DFT results

Br-terminated Ge(100)-(2×1) (one Br per dimer atom), etch step (*Ge)2(*GeBr)GeBr + F2(g) → (*Ge)2GeBrF + *GeBrF (F2 breaking the Ge-Ge dimer bond), simulation cell of 1.28 nm² | HSE06-D3(BJ)//r2SCAN+rVV10 (remark: its k-points omit Γ, so the gap may be too wide) | calculated gap of the thin slab with its surface states (before the step) 1.64 eV | highest occupied level of the slab (before the step, relative to vacuum) -6.29 eV | lowest unoccupied level of the slab (before the step, relative to vacuum) -4.66 eV | calculated gap of the thin slab with its surface states (after the step, with any gaseous product gone) 1.62 eV | highest occupied level of the slab (after the step, with any gaseous product gone, relative to vacuum) -6.34 eV | lowest unoccupied level of the slab (after the step, with any gaseous product gone, relative to vacuum) -4.72 eV
F-terminated Si(100)-(2×1) (one F per dimer atom), etch step (*Si)2(*SiF)SiF + F2(g) → (*Si)2SiF2 + *SiF2 (F2 breaking the Si-Si dimer bond; doped with As; As in place of a subsurface Si, two bonds from the site), simulation cell of 1.18 nm² | HSE06-D3(BJ)//r2SCAN+rVV10 (remark: a state is metallic, and so sensitive to the k-mesh; its electronic state is in doubt; its k-points omit Γ, so the gap may be too wide) | calculated gap of the thin slab with its surface states (before the step) 0.00 eV
β-Si3N4(0001) with respective NH2 and NH surface densities of 6.0 and 6.0 nm⁻², reaction N-H* + W(NtBu)2(NMe2)2 → N-W(NtBu)(NHtBu)(NMe2)2* (addition across a double bond), in-plane supercell area of 1.50 nm² | r2SCAN+rVV10 | calculated gap of the thin slab with its surface states (before the step) 3.70 eV | calculated gap of the thin slab with its surface states (at the transition state) 2.54 eV | calculated gap of the thin slab with its surface states (with the products adsorbed) 2.40 eV
α-cristobalite SiO2(101) with a single-silanol density of 4.9 nm⁻², reaction O-SnBr3* + NH3 → O-SnBr2(NH2)* + HBr (co-reactant's ligand exchange; following O-H* + SnBr4 → O-SnBr3* + HBr; the grafted Sn is bonded to one O of the surface), in-plane supercell area of 1.63 nm² | HSE06-D3(BJ)//r2SCAN+rVV10 | calculated gap of the thin slab with its surface states (before the step) 4.89 eV | highest occupied level of the slab (before the step, relative to vacuum) -8.59 eV | lowest unoccupied level of the slab (before the step, relative to vacuum) -3.70 eV | calculated gap of the thin slab with its surface states (at the transition state) 4.12 eV | calculated gap of the thin slab with its surface states (after the step, with any gaseous product gone) 5.23 eV | highest occupied level of the slab (after the step, with any gaseous product gone, relative to vacuum) -8.32 eV